At the PBE+D3(BJ) level, Sb2Te3 in R-3m, rhombohedral (+2% biaxial strain in the (0001) plane, other dimensions held) shows a mean nearest-neighbor separation of 3.062 Å, a d_min(Te–first shell) of 3.032 Å and a maximum first-shell Te–neighbour separation r_max of 3.181 Å.